First-principles data

With r2SCAN+rVV10, we obtain for the neutral W vacancy (V_W) in WMoS2Te2 (P3m1, no. 156) (24-atom cell, from the pure elements) (remark: doubtful: it includes the strain energy of another functional's geometry) a formation energy of 3.33 eV.

Calculations on the neutral La vacancy (V_La) in rocksalt LaSb (Fm-3m, no. 225) (32-atom cell, Sb-rich) with PET-OMat-S (machine-learned potential) yield a formation energy of 2.56 eV.

Calculations on a neutral Re-on-Tc antisite defect (Re_Tc) in ReTcO6 (P4/mmm, no. 123) (32-atom cell, from the pure elements) with DFT (PBE) yield a formation energy of -1.61 eV.

With DFT (PBEsol), we obtain for the neutral Al vacancy (V_Al) in ScAlN2 (R-3m, no. 166) (28-atom cell, from the pure elements) a formation energy of 7.99 eV.

Calculations on the neutral Mg vacancy (V_Mg) in half-Heusler MgCuSn (24-atom cell, from the pure elements) with PET-OMat-S (machine-learned potential) yield a formation energy of 1.53 eV.

Calculations on a neutral Si-on-Ge antisite defect (Si_Ge) (site 2 of 5) in Sn2Ge5Si (R3m, no. 160) (32-atom cell, from the pure elements) with DFT (PBE) yield a formation energy of 0.14 eV.

Calculations on a neutral In-on-Al antisite defect (In_Al) (site 2 of 2) in InGa2Al5N8 (P-42m, no. 111) (32-atom cell, from the pure elements) with DFT-LDA (remark: doubtful: it includes the strain energy of another functional's geometry) yield a formation energy of 3.30 eV.

With DFT (PBE), we obtain for a neutral Ga-on-Sb antisite (next to 3 Al and 1 Ga) in GaAlSb2 (R3m) (28-atom cell, from the pure elements) a formation energy of 1.74 eV.

With PET-MAD-S 1.6 (machine-learned potential), we obtain for the neutral N vacancy (V_N) in Zr3CN2 (P-3m1, no. 164) (24-atom cell, from the pure elements) a formation energy of 3.34 eV.

With r2SCAN+D3(BJ), we obtain for the neutral Na vacancy (V_Na) in β-NaBH4 (P42/nmc, no. 137) (24-atom cell, from the pure elements) (remark: doubtful: it includes the strain energy of another functional's geometry) a formation energy of 4.73 eV.

With r2SCAN meta-GGA, we obtain for the neutral Pd vacancy (V_Pd) in FePdSi4 (R-3m, no. 166) (24-atom cell, from the pure elements) a formation energy of 2.86 eV.

With DFT (PBE), we obtain for a neutral Sb vacancy in In2AsSb (P3m1) (under +1% of biaxial strain in the (0001) plane, 36-atom cell, from the pure elements) (remark: doubtful) a formation energy of 1.73 eV.